1. MnAuO$_{3}$ [P2$_{1}$/m], neutral O vacancy (next to 1 Au and 2 Mn), 30-atom cell, from the pure elements: vdW-DF-cx (remark: not the ground state; doubtful: it includes the strain energy of another functional's geometry) ΔE$_{f}$ 2.45 eV